compound & space group & functional & remark & bulk modulus divided by modulus of rigidity & longitudinal sound velocity v$_L$ [km/s] & shear-wave speed c$_s$ [km/s] & mean acoustic wave velocity [km/s] & Debye temperature [K] & minimum lattice thermal conductivity [W/mK] \\
\hline
AlV$_2$B$_6$ & P6/mmm & r2SCAN meta-GGA & metallic, and in good metals electrons carry most of the heat & 1.16 & 10.7 & 6.75 & 7.43 & 1105 & 3.4 \\
AuCs$_3$S$_2$ & R-3c & r²SCAN+rVV10 & - & 3.57 & 2.40 & 1.08 & 1.22 & 107 & 0.22 \\
CaRh3Ge2 & P6/mmm & r2SCAN meta-GGA & metallic, and in good metals electrons carry most of the heat & 1.87 & 5.70 & 3.18 & 3.54 & 410 & 1.0 \\
C12H14Cl4N4O2Pt & P-1 & r²SCAN+rVV10 & - & 2.74 & 3.45 & 1.71 & 1.92 & 258 & 0.78 \\